Relaxed structures from a DFT study of Rh on Y's site in YAl3N4 (Cm)

They can include metastable forms and reference structures, such as a clean host or a free molecule. Learned potentials proposed many of the starting structures, and made any amorphous part.

A periodic cell (Al27N36RhY8, charge -1, net moment 3 μB), relaxed in HSE06:
72
Lattice="0 -9.8123 0 9.1326 0 5.0285 -8.6343 -4.9061 5.0669" pbc="T T T"
N 0.156 -8.315 1.333
N 0.142 -4.906 1.261
N 0.156 -1.497 1.333
Al 1.832 -4.904 2.048
Al 1.843 -8.242 2.067
Al 1.844 -1.568 2.067
Al -1.317 -8.233 2.424
Al -1.31 -4.907 2.409
Al -1.317 -1.58 2.424
N 4.726 -8.177 3.446
N -1.195 -6.554 3.4
N 4.713 -4.908 3.426
N -1.194 -3.258 3.4
N 4.725 -1.638 3.445
N -1.238 -9.813 3.493
N 1.29 -4.904 3.93
N -4.64 -9.809 3.968
N 1.3 -8.183 3.961
N -4.631 -6.532 3.981
N -4.631 -3.274 3.981
N 1.3 -1.624 3.962
Al 0.407 -6.547 4.445
Al 0.408 -3.261 4.445
Al -5.526 -11.451 4.479
Al 0.395 -9.81 4.48
Al -5.527 -8.169 4.479
Al 6.352 -8.184 4.466
Al -5.566 -4.904 4.527
Al 6.343 -4.904 4.453
Al 6.352 -1.624 4.466
Y 3.225 -8.171 5.046
Y -2.682 -6.54 5.031
Y 3.212 -4.904 5.034
Y -2.682 -3.273 5.031
Y 3.226 -1.641 5.046
Y -8.614 -11.564 5.068
Y -2.731 -9.813 5.076
Y -8.614 -8.06 5.069
N -2.569 -11.465 6.395
N 3.35 -9.812 6.38
N -2.569 -8.161 6.395
N 3.347 -6.53 6.39
N -2.543 -4.907 6.378
N 3.347 -3.281 6.391
N -5.83 -11.46 6.517
N 0.097 -9.811 6.52
N -5.829 -8.161 6.517
N 6.018 -8.177 6.505
N 0.104 -6.542 6.5
N 6.021 -4.904 6.498
N 0.104 -3.268 6.5
N 6.018 -1.631 6.504
N -5.742 -4.905 6.561
Al -0.861 -11.451 7.146
Al 5.056 -9.81 7.126
Al -0.862 -8.171 7.146
Al 5.057 -6.534 7.133
Al 5.057 -3.274 7.133
Al -0.84 -4.905 7.156
Al -4.047 -11.462 7.512
Al 1.873 -9.813 7.507
Al -4.047 -8.165 7.513
Al 1.862 -6.531 7.519
Al -4.007 -4.907 7.519
Al 1.861 -3.283 7.52
N 2.002 -11.448 8.475
N 2.001 -8.179 8.476
N 1.977 -4.907 8.503
N -1.417 -11.445 9.014
N -1.417 -8.174 9.014
N -1.451 -4.903 8.987
Rh 0.428 -4.908 9.954

A periodic cell (Al27N36RhY8, charge -2, net moment 2 μB), relaxed in HSE06:
72
Lattice="0 -9.8123 0 9.1326 0 5.0285 -8.6343 -4.9061 5.0669" pbc="T T T"
Y 0.008 -6.719 0.012
Y 0.008 -3.093 0.014
N 0.134 -4.907 1.234
N 0.212 -8.317 1.391
N 0.211 -1.491 1.388
Al 1.816 -4.906 2.037
Al 1.874 -8.252 2.096
Al 1.874 -1.558 2.094
Al -1.287 -8.245 2.427
Al -1.297 -4.908 2.408
Al -1.286 -1.571 2.426
N -1.189 -6.556 3.403
N 4.707 -4.91 3.44
N -1.188 -3.26 3.402
N -1.227 -9.814 3.516
N 4.713 -8.164 3.45
N 4.711 -1.657 3.451
N 1.282 -4.905 3.928
N 1.319 -11.436 4.004
N -4.645 -9.809 3.982
N 1.323 -8.186 4.006
N -4.653 -6.531 3.991
N -4.652 -3.276 3.991
Al -5.537 -11.453 4.491
Al 0.408 -9.81 4.505
Al -5.538 -8.169 4.491
Al 6.36 -8.183 4.452
Al 0.408 -6.553 4.456
Al 6.342 -4.905 4.461
Al 0.408 -3.257 4.455
Al 6.358 -1.628 4.453
Al -5.622 -4.905 4.561
Rh 8.767 -9.806 4.955
Y -2.696 -6.556 5.014
Y 3.2 -4.906 5.041
Y -2.695 -3.262 5.014
Y 3.241 -11.456 5.078
Y -2.731 -9.814 5.085
Y 3.243 -8.168 5.078
N -2.553 -4.91 6.321
N -2.572 -11.466 6.402
N 3.348 -9.812 6.41
N -2.573 -8.164 6.403
N 3.33 -6.518 6.412
N 3.33 -3.294 6.412
N -5.818 -11.451 6.525
N 0.093 -9.812 6.537
N -5.819 -8.172 6.526
N 6.008 -8.175 6.524
N 0.096 -6.543 6.494
N 6.014 -4.905 6.515
N 0.097 -3.269 6.494
N 6.009 -1.635 6.522
N -5.706 -4.905 6.593
Al 5.06 -9.811 7.143
Al 5.041 -6.529 7.149
Al -0.846 -4.907 7.133
Al 5.041 -3.28 7.148
Al -0.865 -11.455 7.154
Al -0.866 -8.17 7.155
Al -4.052 -11.459 7.52
Al 1.861 -9.815 7.532
Al -4.053 -8.173 7.52
Al -3.962 -4.91 7.534
Al 1.84 -6.503 7.559
Al 1.839 -3.314 7.559
N 1.993 -11.452 8.489
N 1.992 -8.177 8.489
N 1.932 -4.908 8.551
N -1.585 -4.907 8.858
N -1.43 -11.434 9.013
N -1.43 -8.187 9.014

A periodic cell (Al27N36RhY8, charge -3, net moment 1 μB), relaxed in HSE06:
72
Lattice="0 -9.8123 0 9.1326 0 5.0285 -8.6343 -4.9061 5.0669" pbc="T T T"
N 0.133 -4.913 1.255
N 0.116 -8.353 1.388
N 0.12 -1.469 1.388
Al 1.772 -8.325 2.15
Al 1.812 -4.912 2.069
Al 1.774 -1.502 2.154
N 2.9 -9.819 2.368
Al -1.34 -4.914 2.393
Al -1.331 -11.389 2.462
Al -1.333 -8.249 2.463
Al 4.74 -9.822 2.647
N -1.265 -6.532 3.42
N 4.733 -4.916 3.446
N -1.263 -3.293 3.418
N -1.295 -9.82 3.548
N 4.892 -8.116 3.516
N 4.889 -1.716 3.516
N -4.684 -9.814 3.938
N -4.656 -6.528 3.918
N -4.655 -3.293 3.916
N 1.161 -11.481 4.046
N 1.161 -8.153 4.043
N 1.267 -4.912 3.959
Al -5.719 -4.912 4.203
Al -5.551 -11.483 4.441
Al -5.553 -8.152 4.442
Al 0.328 -9.817 4.54
Al 6.466 -8.207 4.53
Al 0.334 -6.539 4.48
Al 6.387 -4.912 4.473
Al 0.335 -3.285 4.48
Al 6.464 -1.618 4.528
Y 3.196 -8.234 4.873
Rh -8.045 -4.907 4.894
Y 3.196 -1.59 4.878
Y -8.536 -11.641 5.086
Y -2.802 -9.822 5.086
Y -8.537 -7.997 5.09
Y -2.741 -6.528 5.063
Y 3.214 -4.914 5.057
Y -2.74 -3.301 5.061
N 3.35 -9.818 6.302
N 3.361 -6.641 6.287
N 3.36 -3.188 6.286
N -2.576 -11.466 6.395
N -2.577 -8.177 6.395
N -2.544 -4.915 6.425
N -5.834 -11.483 6.535
N 0.072 -9.818 6.544
N -5.834 -8.153 6.538
N 6.043 -8.198 6.541
N 0.038 -6.576 6.478
N 5.991 -4.912 6.468
N 0.038 -3.251 6.48
N 6.043 -1.624 6.54
Al 5.038 -9.817 7.091
Al 5.049 -6.587 7.077
Al 5.049 -3.236 7.077
Al -0.872 -11.451 7.161
Al -0.873 -8.187 7.162
Al -0.809 -4.913 7.243
Al 1.817 -6.618 7.373
Al 1.817 -3.213 7.375
Al -4.017 -11.471 7.55
Al 1.881 -9.82 7.455
Al -4.018 -8.173 7.55
N 1.955 -4.916 8.052
N 2.005 -11.439 8.415
N 2.002 -8.201 8.417
N -1.34 -11.434 9.043
N -1.341 -8.202 9.045
N -1.349 -4.912 9.058

A periodic cell (Al27N36RhY8, charge +4), relaxed in HSE06 with forces of up to 0.31 eV/Å left:
72
Lattice="0 -9.8123 0 9.1326 0 5.0285 -8.6343 -4.9061 5.0669" pbc="T T T"
Y 0.041 -6.787 0.171
Y 0.04 -3.029 0.172
N 0.136 -4.909 1.163
N 0.162 -9.097 1.399
N 0.161 -0.707 1.398
Al 1.819 -4.907 2.028
Al 2.096 -8.288 2.137
Al 2.099 -1.524 2.139
Al -1.345 -4.905 2.314
Al -1.521 -11.319 2.496
Al -1.517 -8.303 2.494
N -1.151 -6.613 3.236
N -1.15 -3.196 3.236
N 4.748 -4.906 3.429
N 4.734 -8.198 3.472
N 4.732 -1.612 3.471
N -1.312 -9.812 3.565
N 1.314 -8.225 3.864
N 1.287 -4.907 3.875
N 1.313 -1.586 3.863
N -4.691 -9.811 4.002
N -4.627 -6.525 3.994
N -4.624 -3.284 3.995
Al 0.441 -6.569 4.33
Al 0.443 -3.244 4.33
Al -5.56 -11.463 4.484
Al 0.377 -9.812 4.512
Al -5.559 -8.16 4.484
Al 6.312 -8.089 4.5
Al 6.394 -4.905 4.479
Al 6.311 -1.721 4.5
Al -5.419 -4.904 4.576
Y -2.617 -6.558 4.997
Y 3.207 -4.905 5.026
Y -2.615 -3.26 5
Y 3.207 -11.435 5.085
Y 3.209 -8.196 5.084
Y -2.802 -9.81 5.175
N -2.556 -11.511 6.421
N 3.258 -9.814 6.444
N -2.557 -8.114 6.422
N 0.131 -6.568 6.414
N 3.311 -6.529 6.415
N -2.465 -4.909 6.371
N 3.312 -3.287 6.419
N 0.132 -3.245 6.413
N -5.9 -11.505 6.509
N 0.088 -9.812 6.521
N 5.98 -8.198 6.489
N -5.902 -8.118 6.509
N -5.624 -4.906 6.537
N 5.995 -4.905 6.49
N 5.979 -1.609 6.487
Al -0.722 -4.906 6.926
Al 5.025 -6.508 7.141
Al 5.026 -3.304 7.142
Al -0.844 -11.446 7.168
Al 4.959 -9.81 7.167
Al -0.844 -8.178 7.167
Al 1.81 -12.981 7.456
Al -4.009 -11.468 7.545
Al -4.01 -8.156 7.546
Al 1.811 -6.643 7.454
Al -3.91 -4.905 7.522
Al 1.789 -9.812 7.59
N 1.822 -4.904 8.509
N 1.894 -11.469 8.572
N 1.895 -8.155 8.572
N -1.314 -4.9 9.025
N -1.332 -11.462 9.075
N -1.332 -8.159 9.075
Rh 0.407 -4.919 9.692

A periodic cell (Al27N36RhY8, charge -4), relaxed in HSE06:
72
Lattice="0 -9.8123 0 9.1326 0 5.0285 -8.6343 -4.9061 5.0669" pbc="T T T"
N 0.132 -4.9 1.282
N 0.068 -8.299 1.383
N 0.142 -1.51 1.369
Al 1.758 -8.354 2.051
Al 1.811 -4.916 2.09
Al 1.767 -1.521 2.166
N 2.897 -9.834 2.372
Al -1.343 -4.913 2.407
Al -1.305 -1.584 2.448
Al -1.345 -8.238 2.469
Al 4.743 -0.027 2.648
N -1.284 -6.527 3.44
N -1.27 -3.293 3.437
N -1.29 -9.829 3.539
N 4.92 -8.129 3.494
N 4.689 -4.917 3.493
N 4.884 -1.723 3.53
N -4.67 -9.805 3.93
N -4.663 -6.524 3.924
N -4.614 -3.27 3.914
N 1.137 -8.164 4.01
N 1.266 -4.919 3.983
N 1.155 -11.489 4.053
Al -5.75 -4.865 4.182
Al -5.553 -11.488 4.441
Al -5.543 -8.153 4.443
Al 0.327 -9.818 4.527
Al 6.486 -8.209 4.531
Al 0.325 -6.553 4.478
Al 6.362 -4.912 4.489
Al 0.329 -3.291 4.502
Al 6.465 -1.62 4.536
Y 3.184 -8.261 4.789
Rh -8.041 -4.623 4.783
Y 3.187 -1.606 4.903
Y -8.525 -11.611 5.046
Y -2.797 -9.828 5.075
Y -8.539 -8.005 5.084
Y -2.757 -6.534 5.075
Y -2.731 -3.31 5.088
Y 3.177 -4.907 5.164
N 3.394 -6.723 6.24
N 3.36 -9.797 6.274
N 3.361 -3.15 6.344
N -2.581 -11.452 6.406
N -2.597 -8.195 6.407
N -2.531 -4.936 6.439
N -5.821 -11.472 6.543
N 0.068 -9.815 6.535
N -5.827 -8.161 6.548
N 6.051 -8.201 6.546
N 0.033 -6.608 6.474
N 5.983 -4.912 6.478
N 0.025 -3.253 6.492
N 6.058 -1.618 6.534
Al 5.041 -9.809 7.08
Al 5.046 -6.606 7.079
Al 5.059 -3.218 7.091
Al -0.873 -11.451 7.166
Al -0.887 -8.199 7.161
Al 1.843 -6.686 7.332
Al -0.782 -4.921 7.261
Al 1.895 -9.799 7.433
Al 1.787 -13.054 7.522
Al -4.022 -11.459 7.563
Al -4.034 -8.188 7.57
N 2.038 -5.011 7.916
N 2.03 -11.364 8.401
N 2.013 -8.206 8.423
N -1.355 -11.418 9.041
N -1.353 -8.209 9.046
N -1.343 -4.923 9.065

A periodic cell (Al27N36RhY8, charge +2, net moment 2 μB), relaxed in HSE06 with forces of up to 0.15 eV/Å left:
72
Lattice="0 -9.8123 0 9.1326 0 5.0285 -8.6343 -4.9061 5.0669" pbc="T T T"
Y 0.039 -6.627 0.032
Y 0.04 -3.182 0.032
N 0.126 -8.466 1.3
N 0.155 -4.904 1.268
N 0.124 -1.342 1.301
Al 1.921 -8.236 2.092
Al 1.852 -4.904 2.07
Al 1.921 -1.572 2.093
Al -1.4 -8.233 2.45
Al -1.328 -4.905 2.396
Al -1.401 -11.39 2.451
N -1.18 -6.573 3.361
N 4.729 -4.907 3.435
N -1.179 -3.237 3.362
N -1.22 -9.811 3.464
N 4.786 -8.2 3.473
N 4.785 -1.614 3.47
N 1.322 -8.186 3.916
N 1.297 -4.903 3.928
N 1.322 -1.621 3.916
N -4.634 -9.809 3.982
N -4.638 -6.516 4
N -4.638 -3.291 3.999
Al 0.43 -6.55 4.417
Al 0.429 -3.258 4.418
Al -5.522 -11.448 4.489
Al 0.419 -9.81 4.47
Al -5.523 -8.171 4.489
Al 6.378 -8.132 4.505
Al 6.357 -4.904 4.464
Al 6.377 -1.676 4.503
Al -5.511 -4.904 4.554
Y -2.657 -6.523 5.045
Y 3.216 -4.905 5.045
Y -2.659 -3.29 5.044
Y -2.712 -9.814 5.086
Y 3.243 -8.168 5.058
Y 3.244 -1.644 5.057
N -2.558 -11.476 6.392
N 3.332 -9.813 6.385
N -2.559 -8.152 6.392
N 3.326 -6.521 6.425
N -2.482 -4.906 6.44
N 3.326 -3.29 6.427
N -5.849 -11.479 6.529
N 0.104 -9.811 6.495
N 6.013 -8.177 6.502
N -5.85 -8.141 6.529
N 0.126 -6.556 6.482
N 6.017 -4.903 6.499
N 0.127 -3.255 6.482
N 6.013 -1.631 6.5
N -5.74 -4.904 6.55
Al -0.849 -11.44 7.141
Al 5.029 -9.81 7.138
Al -0.849 -8.183 7.141
Al 5.046 -6.514 7.148
Al -0.75 -4.905 7.098
Al 5.045 -3.293 7.148
Al 1.83 -13.034 7.494
Al -4.014 -11.463 7.528
Al 1.856 -9.814 7.507
Al -4.015 -8.163 7.528
Al 1.83 -6.592 7.492
Al -3.975 -4.906 7.533
N 1.978 -11.44 8.506
N 1.977 -8.187 8.505
N 1.819 -4.908 8.588
N -1.369 -11.439 9.028
N -1.369 -8.18 9.029
N -1.161 -4.903 9.08
Rh 0.536 -4.907 10.07

A periodic cell (Al27N36RhY8, charge +2), relaxed in HSE06:
72
Lattice="0 -9.8123 0 9.1326 0 5.0285 -8.6343 -4.9061 5.0669" pbc="T T T"
N 0.141 -8.416 1.243
N 0.141 -1.396 1.243
N 0.157 -4.905 1.29
Al 1.931 -8.231 2.075
Al 1.859 -4.904 2.073
Al 1.931 -1.578 2.074
Al -1.398 -11.39 2.439
Al -1.399 -8.234 2.437
Al -1.334 -4.906 2.402
N -1.181 -6.577 3.359
N 4.718 -4.907 3.434
N -1.182 -3.234 3.36
N -1.225 -9.811 3.455
N 4.781 -8.195 3.478
N 4.777 -1.618 3.479
N 1.313 -8.185 3.894
N 1.299 -4.903 3.933
N 1.309 -1.623 3.892
N -4.636 -9.809 3.974
N -4.626 -6.517 4.007
N -4.628 -3.29 4.006
Al 0.427 -6.549 4.41
Al 0.425 -3.26 4.411
Al -5.516 -11.449 4.489
Al 0.407 -9.81 4.453
Al -5.516 -8.17 4.489
Al 6.371 -8.133 4.514
Al 6.339 -4.904 4.462
Al 6.369 -1.675 4.514
Al -5.499 -4.904 4.571
Y -8.606 -11.497 5.078
Y -2.714 -9.813 5.073
Y 3.231 -8.161 5.053
Y -8.606 -8.127 5.077
Y -2.648 -6.523 5.051
Rh -8.597 -4.908 5.079
Y 3.215 -4.906 5.052
Y -2.651 -3.29 5.051
Y 3.226 -1.652 5.053
N -2.557 -11.47 6.39
N 3.334 -9.814 6.37
N -2.559 -8.156 6.391
N 3.318 -6.518 6.439
N 3.319 -3.294 6.44
N -5.838 -11.473 6.526
N 0.107 -9.811 6.492
N 6.009 -8.174 6.501
N -5.839 -8.147 6.526
N 0.129 -6.553 6.489
N -2.472 -4.907 6.457
N 6.013 -4.904 6.5
N 0.131 -3.257 6.49
N 6.011 -1.635 6.501
N -5.723 -4.904 6.557
Al -0.851 -11.439 7.137
Al 5.029 -9.811 7.133
Al -0.851 -8.183 7.136
Al -0.744 -4.905 7.122
Al 5.045 -6.516 7.156
Al 5.045 -3.292 7.155
Al 1.826 -13.029 7.508
Al -4.012 -11.462 7.527
Al 1.864 -9.812 7.498
Al -4.013 -8.163 7.528
Al 1.826 -6.596 7.507
Al -3.97 -4.907 7.542
N 1.986 -11.433 8.503
N 1.986 -8.191 8.502
N 1.835 -4.906 8.665
N -1.385 -11.434 9.023
N -1.385 -8.184 9.023
N -1.172 -4.902 9.113

A periodic cell (Al27N36RhY8, charge -2), relaxed in HSE06:
72
Lattice="0 -9.8123 0 9.1326 0 5.0285 -8.6343 -4.9061 5.0669" pbc="T T T"
Y 0.017 -6.748 0.033
Y 0.018 -3.063 0.034
N 0.145 -4.906 1.203
N 0.233 -8.417 1.39
N 0.235 -1.394 1.39
Al 1.822 -4.906 2.032
Al 1.903 -8.28 2.1
Al 1.904 -1.531 2.1
Al -1.328 -11.305 2.37
Al -1.329 -8.321 2.372
Al -1.296 -4.908 2.385
N -1.179 -6.578 3.35
N -1.179 -3.237 3.349
N 4.715 -4.909 3.44
N 4.74 -8.179 3.456
N 4.74 -1.639 3.455
N -1.241 -9.814 3.553
N 1.275 -4.906 3.908
N 1.339 -11.431 3.995
N -4.662 -9.809 3.997
N 1.339 -8.192 3.995
N -4.641 -6.535 3.996
N -4.64 -3.272 3.995
Al 0.411 -6.567 4.423
Al 0.412 -3.244 4.422
Al -5.542 -11.461 4.494
Al 0.41 -9.812 4.505
Al -5.543 -8.161 4.494
Al 6.356 -8.187 4.496
Al -5.624 -4.905 4.53
Al 6.35 -4.906 4.471
Al 6.356 -1.623 4.498
Y -2.668 -6.557 4.995
Y 3.189 -4.907 5.033
Y -2.667 -3.26 4.995
Y 3.255 -11.446 5.08
Y -2.749 -9.814 5.105
Y 3.254 -8.181 5.078
Rh 8.539 -9.812 5.198
N -2.525 -4.908 6.317
N -2.57 -11.478 6.405
N 3.313 -9.813 6.423
N -2.571 -8.151 6.405
N 3.331 -6.524 6.389
N 3.332 -3.29 6.392
N -5.827 -11.463 6.535
N 0.086 -9.812 6.546
N -5.826 -8.16 6.536
N 5.943 -8.164 6.536
N 0.1 -6.552 6.473
N 6.01 -4.905 6.511
N 0.102 -3.26 6.473
N 5.943 -1.645 6.533
N -5.675 -4.905 6.581
Al -0.809 -4.906 7.103
Al -0.862 -11.459 7.16
Al 5.017 -9.811 7.159
Al -0.863 -8.166 7.16
Al 5.026 -6.525 7.151
Al 5.027 -3.285 7.151
Al -4.041 -11.468 7.528
Al 1.838 -9.814 7.546
Al -4.041 -8.162 7.529
Al 1.853 -6.495 7.54
Al -3.943 -4.909 7.52
Al 1.852 -3.321 7.541
N 1.977 -11.462 8.5
N 1.977 -8.166 8.501
N 1.966 -4.907 8.496
N -1.493 -4.906 8.869
N -1.417 -11.441 9.032
N -1.418 -8.182 9.033

A periodic cell (Al27N36RhY8, charge -1, net moment 1 μB), relaxed in HSE06 with forces of up to 0.13 eV/Å left:
72
Lattice="0 -9.8123 0 9.1326 0 5.0285 -8.6343 -4.9061 5.0669" pbc="T T T"
Y 0.021 -6.717 0.036
Y 0.02 -3.097 0.037
N 0.141 -4.907 1.228
N 0.206 -8.419 1.379
N 0.198 -1.393 1.378
Al 1.824 -4.906 2.046
Al 1.888 -8.27 2.103
Al 1.882 -1.539 2.1
Al -1.316 -11.367 2.438
Al -1.313 -8.263 2.437
Al -1.304 -4.909 2.396
N -1.175 -6.568 3.372
N 4.716 -4.909 3.433
N -1.177 -3.25 3.373
N -1.245 -9.815 3.533
N 4.73 -8.182 3.454
N 4.727 -1.638 3.454
N 1.284 -4.905 3.924
N 1.32 -11.434 3.987
N -4.655 -9.808 3.987
N 1.323 -8.189 3.989
N -4.654 -6.527 3.989
N -4.654 -3.279 3.988
Al 0.416 -6.556 4.446
Al 0.415 -3.255 4.445
Al -5.543 -11.456 4.488
Al 0.403 -9.811 4.507
Al -5.544 -8.164 4.488
Al 6.354 -8.183 4.458
Al -5.622 -4.904 4.548
Al 6.351 -4.906 4.462
Al 6.351 -1.631 4.46
Y -2.686 -6.55 5.004
Y 3.204 -4.908 5.037
Y -2.686 -3.266 5.005
Y 3.238 -11.449 5.077
Y -2.747 -9.814 5.106
Rh 8.765 -9.805 5.053
Y 3.24 -8.173 5.077
N -2.547 -4.909 6.328
N -2.573 -11.48 6.405
N 3.335 -9.812 6.415
N -2.574 -8.149 6.405
N 3.325 -6.518 6.413
N 3.325 -3.294 6.411
N -5.838 -11.464 6.53
N 0.088 -9.811 6.535
N -5.84 -8.157 6.531
N 6.008 -8.182 6.514
N 0.099 -6.546 6.481
N 6.015 -4.905 6.509
N 0.101 -3.266 6.481
N 6.006 -1.63 6.513
N -5.707 -4.906 6.58
Al 5.045 -9.811 7.148
Al 5.039 -6.527 7.144
Al -0.83 -4.906 7.098
Al 5.037 -3.284 7.144
Al -0.862 -11.457 7.153
Al -0.863 -8.168 7.153
Al -4.049 -11.468 7.522
Al 1.848 -9.813 7.535
Al -4.05 -8.163 7.522
Al 1.834 -6.506 7.546
Al -3.976 -4.91 7.516
Al 1.834 -3.306 7.545
N 1.974 -11.455 8.498
N 1.972 -8.171 8.499
N 1.883 -4.904 8.565
N -1.465 -4.909 8.879
N -1.407 -11.446 9.027
N -1.409 -8.178 9.027

A periodic cell (Al27N36RhY8, charge +4), relaxed in DD-RSH-CAM with forces of up to 0.25 eV/Å left:
72
Lattice="0 -9.8123 0 9.1326 0 5.0285 -8.6343 -4.9061 5.0669" pbc="T T T"
Y 0.043 -6.78 0.161
Y 0.043 -3.036 0.163
N 0.128 -4.909 1.165
N 0.161 -9.107 1.397
N 0.159 -0.693 1.396
Al 1.81 -4.906 2.024
Al 2.101 -8.283 2.132
Al 2.105 -1.525 2.136
Al -1.345 -4.909 2.319
Al -1.525 -11.321 2.494
Al -1.523 -8.306 2.493
N -1.145 -6.62 3.239
N -1.144 -3.195 3.236
N 4.752 -4.907 3.434
N 4.74 -8.201 3.475
N 4.738 -1.612 3.475
N -1.309 -9.814 3.561
N 1.314 -8.227 3.856
N 1.282 -4.904 3.869
N 1.315 -1.582 3.856
N -4.693 -9.809 4
N -4.627 -6.522 3.995
N -4.624 -3.286 3.995
Al 0.445 -6.571 4.323
Al 0.445 -3.238 4.323
Al -5.56 -11.463 4.478
Al 0.376 -9.812 4.508
Al -5.562 -8.157 4.479
Al 6.315 -8.091 4.503
Al 6.39 -4.905 4.484
Al 6.314 -1.719 4.502
Al -5.421 -4.904 4.578
Y -2.617 -6.554 5
Y 3.203 -4.908 5.024
Y -2.614 -3.257 5
Y 3.207 -11.441 5.087
Y 3.207 -8.185 5.083
Y -2.801 -9.815 5.172
N -2.556 -11.51 6.423
N 3.259 -9.813 6.441
N -2.558 -8.117 6.422
N 0.131 -6.568 6.419
N 3.309 -6.526 6.419
N -2.462 -4.908 6.37
N 3.309 -3.289 6.422
N 0.132 -3.244 6.417
N -5.905 -11.501 6.502
N 0.086 -9.812 6.526
N 5.976 -8.199 6.493
N -5.908 -8.119 6.504
N -5.62 -4.904 6.542
N 5.995 -4.906 6.499
N 5.977 -1.61 6.49
Al -0.719 -4.906 6.921
Al 5.019 -6.506 7.143
Al 5.02 -3.307 7.143
Al -0.847 -11.446 7.168
Al 4.955 -9.811 7.168
Al -0.848 -8.178 7.167
Al 1.809 -12.988 7.459
Al 1.809 -6.638 7.458
Al -3.901 -4.906 7.524
Al -3.996 -11.469 7.555
Al 1.792 -9.813 7.585
Al -3.995 -8.157 7.556
N 1.816 -4.904 8.513
N 1.897 -11.47 8.568
N 1.896 -8.156 8.567
N -1.311 -4.899 9.038
N -1.335 -11.462 9.079
N -1.335 -8.159 9.078
Rh 0.403 -4.922 9.685

A periodic cell (Al27N36RhY8, charge +3, net moment 1 μB), relaxed in DD-RSH-CAM with forces of up to 0.20 eV/Å left:
72
Lattice="0 -9.8123 0 9.1326 0 5.0285 -8.6343 -4.9061 5.0669" pbc="T T T"
Y 0.037 -3.217 0.02
N 0.128 -8.463 1.215
N 0.126 -1.355 1.217
N 0.148 -4.909 1.285
Al 1.964 -8.231 2.081
Al 1.849 -4.906 2.072
Al 1.961 -1.584 2.078
Al -1.43 -11.4 2.433
Al -1.43 -8.226 2.432
Al -1.342 -4.906 2.397
N -1.208 -9.812 3.411
N -1.19 -6.585 3.352
N 4.721 -4.909 3.441
N -1.189 -3.228 3.355
N 4.783 -8.192 3.483
N 4.78 -1.625 3.482
N 1.318 -8.191 3.878
N 1.294 -4.908 3.928
N 1.314 -1.625 3.876
N -4.62 -9.814 3.981
N -4.636 -6.515 4.016
N -4.637 -3.3 4.017
Al 0.417 -9.814 4.433
Al 0.427 -6.556 4.383
Al 0.427 -3.261 4.384
Al -5.513 -11.447 4.491
Al -5.512 -8.181 4.49
Al 6.35 -8.092 4.528
Al 6.337 -4.908 4.467
Al 6.347 -1.726 4.528
Al -5.48 -4.908 4.603
Y -8.597 -11.505 5.086
Y -2.687 -9.817 5.061
Y 3.229 -8.159 5.056
Y -2.653 -6.528 5.056
Y 3.207 -4.907 5.051
Y -2.657 -3.293 5.057
Y 3.225 -1.664 5.054
N -2.56 -11.469 6.384
N 3.327 -9.817 6.362
N -2.561 -8.166 6.384
N 3.309 -6.517 6.441
N 3.308 -3.301 6.444
N -5.847 -11.475 6.524
N 0.102 -9.814 6.48
N -5.848 -8.151 6.523
N 5.995 -8.17 6.504
N 0.133 -6.56 6.499
N -2.464 -4.91 6.467
N 6.002 -4.907 6.511
N 0.135 -3.259 6.498
N 5.994 -1.645 6.503
N -5.715 -4.907 6.572
Al -0.858 -11.439 7.138
Al 5.011 -9.813 7.136
Al -0.859 -8.192 7.139
Al -0.731 -4.908 7.075
Al 5.027 -6.508 7.164
Al 5.026 -3.307 7.165
Al 1.827 -12.994 7.501
Al -4.006 -11.455 7.528
Al 1.863 -9.814 7.49
Al -4.008 -8.174 7.527
Al 1.827 -6.634 7.498
Al -3.955 -4.908 7.558
N 1.986 -11.422 8.509
N 1.985 -8.206 8.508
N 1.82 -4.908 8.71
N -1.376 -11.431 9.028
N -1.376 -8.197 9.029
N -1.178 -4.907 9.163
Rh 0.496 -4.912 10.065

A periodic cell (Al27N36RhY8, charge +1, net moment 1 μB), relaxed in DD-RSH-CAM with forces of up to 0.20 eV/Å left:
72
Lattice="0 -9.8123 0 9.1326 0 5.0285 -8.6343 -4.9061 5.0669" pbc="T T T"
Y 0.017 -6.635 0.017
Y 0.02 -3.183 0.016
N 0.112 -8.425 1.292
N 0.14 -4.909 1.265
N 0.112 -1.392 1.292
Al 1.864 -8.25 2.076
Al 1.833 -4.907 2.06
Al 1.863 -1.565 2.075
Al -1.378 -11.38 2.442
Al -1.379 -8.251 2.441
Al -1.33 -4.91 2.399
N -1.192 -6.575 3.365
N 4.713 -4.911 3.424
N -1.192 -3.244 3.366
N -1.254 -9.815 3.495
N 4.775 -8.206 3.466
N 4.774 -1.613 3.464
N 1.301 -8.192 3.923
N 1.285 -4.907 3.924
N 1.299 -1.622 3.922
N -4.661 -9.812 3.97
N -4.644 -6.523 3.984
N -4.646 -3.291 3.984
Al 0.411 -6.554 4.416
Al 0.411 -3.261 4.416
Al -5.54 -11.458 4.472
Al 0.387 -9.813 4.471
Al -5.541 -8.168 4.473
Al 6.377 -8.161 4.491
Al -5.544 -4.908 4.523
Al 6.337 -4.907 4.452
Al 6.375 -1.653 4.49
Y 3.227 -8.172 5.043
Y -2.671 -6.528 5.034
Y 3.204 -4.908 5.034
Y -2.674 -3.295 5.034
Y 3.227 -1.648 5.042
Y -2.751 -9.814 5.087
N -2.574 -11.48 6.388
N 3.325 -9.817 6.371
N -2.576 -8.152 6.389
N 3.32 -6.527 6.405
N -2.507 -4.91 6.422
N 3.319 -3.29 6.406
N -5.86 -11.482 6.525
N 0.089 -9.813 6.508
N 6.004 -8.185 6.501
N -5.86 -8.145 6.526
N 0.107 -6.558 6.475
N -5.759 -4.907 6.544
N 6.007 -4.907 6.495
N 0.108 -3.258 6.475
N 6.005 -1.63 6.5
Al -0.867 -11.446 7.134
Al 5.021 -9.814 7.129
Al -0.868 -8.182 7.134
Al 5.036 -6.526 7.134
Al -0.779 -4.908 7.113
Al 5.035 -3.288 7.134
Al -4.028 -11.475 7.522
Al 1.856 -9.817 7.499
Al -4.029 -8.158 7.524
Al 1.824 -6.573 7.487
Al -3.998 -4.909 7.516
Al 1.823 -3.247 7.488
N 1.971 -11.45 8.489
N 1.972 -8.183 8.487
N 1.84 -4.91 8.551
N -1.396 -11.444 9.019
N -1.395 -8.181 9.019
N -1.191 -4.906 9.053
Rh 0.534 -4.91 10.058
